Computed values

Mn1 O3 Ru1 [R3c] by WC => average volume per atom 10 A^3/atom
As1 Ga3 Sb2 [P-4m2] by PET-OMat-S (machine-learned potential) => average volume per atom 28 A^3/atom